Calculated properties

Calculations on Cu solute in V₂N (divanadium nitride) (space group P3̄1m) (element-rich limits at μ_i = μ_i(pure element) or where a vacancy formation energy reaches zero, other compounds neglected) with RPBE on r²SCAN geometries (remark: not checked against measurements) yield an equilibrium activation energy of diffusion as an interstitial, from its most stable site (V-rich) of 3.29 eV and an equilibrium activation energy of diffusion as an interstitial, from its most stable site (N-rich) of 4.56 eV.
With HSE, we obtain for Zr replacing Hf (Zr(Hf)) in baddeleyite-type hafnia (charge -1, spin 1/2, about C1 symmetry, nucleus: Hf with 7 O at 2.05 to 2.25 Å, 5.77 Å from the atom with the most spin) (remark: hardly checked against measurements for such a metal; the orbital term is left out, and may be large; the isotropic part lacks core polarization) an isotropic ¹⁷⁷Hf hyperfine coupling a of 8.65 MHz and an axial ¹⁷⁷Hf hyperfine coupling b (A∥ = a + 2b) of -0.23 MHz.
With optB88-vdW//rev-vdW-DF2, we obtain for the reaction 3 Rh(CH2CHCH2)(CO)2(g) + 4 SiH4(g) → Rh3Si4(s) + 3 CH3CHCH2(g) + 6 CO(g) + 13/2 H2(g) (remark: this method missed its lab check, putting depositions too far uphill) an electronic reaction energy of -3.16 eV, a reaction free energy with each gas at 1 bar (200 °C) of -8.40 eV, a reaction free energy with each gas at 1 bar (300 °C) of -9.43 eV and a reaction free energy with each gas at 1 bar (400 °C) of -10.47 eV.
Calculations on the reaction SiHCl* → Si* + HCl(g) (elimination from an adsorbed fragment; the group's Cl leaves with one of its own H atoms) bridging the two atoms of one dimer (Ge and Ge) on otherwise H-covered Si(001)-2×1, with its top layer of Ge (2.36 nm² cell) with HSE06-D3(BJ)//r²SCAN+rVV10 (remark: not checked against measurements) yield a reaction energy (to the separated products) of 2.35 eV, a reaction energy (to the adsorbed products, before desorption) of 2.20 eV and a desorption energy of the gaseous product of 0.15 eV.
With RPBE at r²SCAN's lattice, we obtain for the B interstitial (Bᵢ) in Si (silicon) (-1 charge state, slightly distorted from Cs to C1 symmetry) a mean distance from B to 2 Si neighbours (for the defect's B, 64-site cell, one k-point) of 1.978 Å.
Calculations on one HF molecule in amorphous SiBCN with 8% H (modelled as Si28B24N54C8H10) (at one cell's bottleneck, in a ring of 5 Si, 4 B, 1 C and 8 N atoms, centred 1.73 Å from the nearest atom of the undisturbed glass, closest contact F to H 1.79 Å, at the transition state) with r²SCAN+rVV10 (remark: the glass is a bond-switching model; for the intact gas, which may also react with the glass) yield a harmonic wavenumber of the guest with the glass held still (highest mode) of 3470 cm-1, a harmonic wavenumber of the guest with the glass held still (2nd highest mode) of 760 cm-1, a harmonic wavenumber of the guest with the glass held still (3rd highest mode) of 290 cm-1, a harmonic wavenumber of the guest with the glass held still (4th highest mode) of 200 cm-1 and a harmonic wavenumber of the guest with the glass held still (5th highest mode) of 160 cm-1.
With rev-vdW-DF2, we obtain for HCl on Si-terminated Mo₅Si₃(110) a Cl-H bond length within the adsorbate of 1.32 Å.
With PBEsol ΔSCF on r²SCAN geometries, we obtain for a vacancy on the N sublattice (V(N)) in beta-silicon nitride (space group P6₃/m) (charge -3, on the N site with 3 Si at 1.73 to 1.74 Å, atom: Si with 3 N at 1.84 to 1.87 Å and 1 Si at 2.44 Å, 1.5 Å from the defect) (remark: such values missed their lab check; the frozen core may make Si's shifts 10 to 20% too large) a core-level Si 2p binding-energy shift (relative to the perfect crystal) of -3.67 eV.